Simulation summary

compound; symmetry; method; remark; result
Ba2GeSiN4; I-4, No. 82; optB88-vdW; -; directionally averaged hole effective mass (harmonic mean) 1.167 mₑ
Ga4AlP2As3; R3m; MS2; -; directionally averaged hole effective mass (harmonic mean) 0.185 mₑ
ZrBi2O5; Cmc21, No. 36; DFT (PBEsol); doubtful; directionally averaged hole effective mass (harmonic mean) 1.588 mₑ
AlAuS2; I-42d, No. 122; MVS; -; directionally averaged hole effective mass (harmonic mean) 0.998 mₑ
Cd5ZnSTe5; P3m1; TM; -; directionally averaged hole effective mass (harmonic mean) 0.234 mₑ
Sr2PdPtH8; C2/m; DFT (PBEsol); -; "directionally averaged hole effective mass (harmonic mean) 0.544 mₑ; arithmetic mean of the Voigt and Reuss shear moduli 19.06 GPa; isotropic Young's modulus in the Voigt–Reuss–Hill (VRH) scheme 49.62 GPa; maximum zone-centre vibrational frequency of the computational cell 2088 cm⁻¹; enthalpy of mixing ΔH_mix from the Immm end members SrPtH4 and SrPdH4 0.141 meV per atom; Hill-averaged Poisson ratio 0.302"
Zn3BeSSe3; P3m1, No. 156; SCAN+rVV10; -; directionally averaged hole effective mass (harmonic mean) 0.389 mₑ
Zn2AsN3; Cmc21, No. 36; r2SCAN+D3(BJ); -; directionally averaged hole effective mass (harmonic mean) 0.931 mₑ